First-principles data

r2SCAN+rVV10 gives BaSr2Te3 (P-3m1) (temp. 300 K) an a-axis lattice thermal conductivity of 6.7 W m-1 K-1, a lattice thermal conductivity along [010] of 6.7 W m-1 K-1 and a c-axis phonon thermal conductivity k_ph of 6.9 W m-1 K-1.

r2SCAN+rVV10 gives Cu2HgGeTe3S (Cm) (temp. 300 K) a lattice component of thermal conductivity (κ_l) of 1.7 W m-1 K-1, a k_L (no isotope scattering) of 1.7 W m-1 K-1, a κ_lat (grain size 100 nm) of 1.0 W m-1 K-1, a phononic thermal diffusivity of 1.1 mm²/s, a C_V per unit volume of 1.53 MJ/(m³ K) and a heat-capacity-weighted anharmonic linewidth-to-frequency ratio in percent of 2.9.